First-principles data

compound; space group; method; volume [Å³/atom]
ordered Sn₀.₃₇₅Ge₀.₆₂₅; P3m1; GFN1-xTB (tight binding); 27.3